According to hybrid DFT (HSE06), a Mg dopant on a Ga site in GaN (charge 0, spin 1/2, about C1 symmetry, nucleus: Ga with 4 N at 1.91 to 1.96 Å, 1.91 Å from the atom with the most spin, mean of 2 alike, the higher in isotropic coupling's size of 2 such) (remark: may not be the lowest state of this charge; the cell is far too small for this state; the isotropic part lacks core polarization) has an isotropic hyperfine parameter a(⁶⁹Ga) of -36.6 MHz and a b(⁶⁹Ga) (axial hf term, A∥ = a + 2b) of 1.40 MHz.